| Compound | Space group | System | Functional | Remark | γ$_{surf}$ [J/m²] |
|---|---|---|---|---|---|
| (100) Ba$_{2}$In$_{3}$Bi$_{2}$ surface | C2/m | t$_{film}$ = 5.8 Å | HSE12s | doubtful: it includes the strain energy of another functional's geometry | 0.34 |
| (110) Mg$_{5}$Ag$_{4}$Cu surface | P4/mmm | t$_{film}$ = 9.1 Å | SG4 | doubtful: it includes the strain energy of another functional's geometry | 1.06 |
| (100) ordered Cd$_{0.4}$Hg$_{0.6}$Te surface | Imm2 | t$_{film}$ = 9.2 Å | PBEsol | - | 0.21 |
| (110) Ir$_{2}$Ni$_{5}$Ga surface | Fmmm | t$_{film}$ = 8.3 Å | r2SCAN | - | 2.02 |
| (11$\bar{2}$0) HfZrAsP surface | P$\bar{3}$m1 | t$_{film}$ = 7.4 Å | MACE-MPA-0 (machine-learned potential) | - | 1.52 |
| (110) Sc$_{4}$Zr surface | I4/m | t$_{film}$ = 5.1 Å | r2SCAN | - | 1.40 |
| (010) AgTlS surface | Pnma | t$_{film}$ = 6.5 Å | PBEsol | - | 0.33 |
| (010) In$_{2}$Al$_{2}$AsSb$_{3}$ surface | P1 | t$_{film}$ = 11.0 Å | r2SCAN | - | 0.52 |
| (101) MgZr$_{2}$Au$_{3}$ surface | P4/mmm | t$_{film}$ = 11.9 Å | vdW-DF3-opt2 | doubtful: it includes the strain energy of another functional's geometry | 1.69 |
| (001) WTaAs$_{3}$ surface | C2/m | t$_{film}$ = 8.0 Å | vdW-DF3-opt1 | doubtful: it includes the strain energy of another functional's geometry | 1.42 |
| (110) Pt$_{3}$Cu surface | P4/mmm | t$_{film}$ = 5.8 Å | MEAM (force field) | - | 2.11 |
| (10$\bar{1}$0) V$_{5}$Cr surface | P6$_{3}$/mmc | t$_{film}$ = 12.8 Å | SevenNet-0 (machine-learned potential) | - | 2.53 |